Calculated properties

compound; case; functional; remark; isotropic ¹¹⁹Sn hyperfine coupling constant A_iso [MHz]; anisotropic ¹¹⁹Sn hyperfine coupling constant b (A∥ = a + 2b) [MHz]
cassiterite (SnO2); substitutional nitrogen on the oxygen site (N(O)), charge +2, spin 1/2, about C1 symmetry, nucleus: Sn with 5 O at 1.94 to 2.44 Å and 1 N at 2.06 Å, 2.06 Å from the atom with the most spin; DD-PBE0 on HSE06 geometries; "this charge is never the stable one; the isotropic part lacks core polarization"; 329; 4.38